Q: What does DFT (r2SCAN) give for CuAlGeSe4 (I-4)?
A: The elastic constant (C11) is 68.2 GPa, the elastic constant (C12) is 31.9 GPa, the elastic constant (C13) is 34.3 GPa, the elastic constant (C33) is 70.7 GPa, the elastic constant (C44) is 37.1 GPa and the elastic constant (C66) is 39.5 GPa.